DFT results

Within DFT-r2SCAN, P substituting for Cu at the coincidence interface of Al-terminated θ-CuAl2(001) with N-terminated WC-type TaN(0001) (one solute atom per 1.08 nm², matched at 3:15 surface cells, rotated by 15°, TaN strained by 0.1% and -3.7%) (remark: this method missed its lab check; an idealized interface, with no sites tried inside the TaN; the conductor would break within itself first; the fracture surfaces are metastable) is found to have a Rice-Wang change in work of separation per solute atom, solute on the CuAl$_2$ fracture surface (negative if embrittling) of -1.22 eV and a W$_{sep}$(segregated) − W$_{sep}$(clean) per unit area, solute on the CuAl$_2$ fracture surface of -0.18 J/m2.
tantalum substituting for silicon at the Σ5 (310)[001] symmetric tilt grain boundary in fluorite CoSi$_2$ (1 solute atom per 0.89 nm²) was studied in DFT-PBEsol (remark: not checked against measurements; the fracture surfaces are metastable), where its free-surface minus interface segregation energy per solute atom (Rice-Wang, negative = embrittling), with the solute at its as-cleaved surface site equals 0.89 eV.
interstitial O at the coincidence interface of Si-terminated NiSi2(111) with O-terminated α-quartz SiO2(0001) (1 solute per 0.88 nm², 7:4 surface unit cell match, twist angle 19.1°, SiO$_2$ strain 2.4% and 2.4%) was studied in DFT-r2SCAN (remark: this method missed its lab check; an idealized interface, with no sites tried inside the SiO2; the partner has distorted; may depend strongly on the coverage; the conductor would break within itself first; the bare oxygen-rich face may have a lower form), where its Rice-Wang change in work of separation per solute atom, solute on the NiSi$_2$ fracture surface (negative if embrittling) equals 0.99 eV and its W$_{sep}$(segregated) − W$_{sep}$(clean) per unit area, solute on the NiSi$_2$ fracture surface equals 0.18 J/m2.
interfacial Mo in the Cu(111)/Ti-TiN(111) coincidence interface (Ti-terminated TiN) (1 solute per 0.66 nm², 4:3 surface unit cell match, twist angle 30°, TiN strain -2.4% and -2.4%) was studied in DFT-PBEsol (remark: the same calculation in r2SCAN missed its lab check; an idealized interface, with no sites tried inside the TiN; the conductor would break within itself first), where its Rice-Wang change in work of separation per solute atom, solute on the TiN fracture surface (negative if embrittling) equals 1.31 eV.